Computed values

Crystal & Symmetry & Theory & Remark & Result \\
\hline
cristobalite-type BPO$_{4}$ & I$\bar{4}$, #82 & PBE0 & - & theoretical band gap 10.25 eV \\
HfTiSbSe$_{6}$ & P2$_{1}$/m, #11 & r2SCAN+rVV10 & the magnetic order is undecided & magnetic moment 0.01 μB per atom \\
TiV$_{6}$Ga & F4$_{1}$32, #210 & DFT-r2SCAN & - & formation energy -0.09 eV per atom \\
triclinic B4Sb3Zn & P1, #1 & r2SCAN+rVV10 & - & density 5.61 g/cm³; energy above competing phases 39 meV/atom; cohesive energy 4.39 eV/atom; states at Fermi level 0.04 per eV per atom \\
Zn2TeS & Pca21 & r2SCAN+rVV10 & - & volume 23.4 Å³ per atom \\
TiRuO$_{4}$ & I4$_{1}$md, #109 & r2SCANh & - & magnetic moment 0.00 μB per atom \\
Mn$_{4}$Co$_{3}$Ni(001) & P4/mmm, #123 & DFT-r2SCAN & - & surface energy 1.75 J/m² \\
NiInGe & R$\bar{3}$m, #166 & DFT-r2SCAN & - & formation energy -0.15 eV per atom \\
TlAg2IO6 & R-3 & r2SCAN+rVV10 & - & density 8.32 g/cm³; energy above competing phases 47 meV/atom; cohesive energy 3.14 eV/atom \\
PbSn$_{6}$GeS$_{8}$ & Cm, #8 & r2SCAN+rVV10 & - & formation energy -0.50 eV per atom \\
CsVF$_{3}$ & P6$_{3}$/mmc, #194 & r2SCAN+U & - & volume 16.3 Å³ per atom \\
La$_{2}$ZnZrO$_{6}$ & P2$_{1}$/c, #14 & r2SCAN+rVV10 & - & volume 13.3 Å³ per atom \\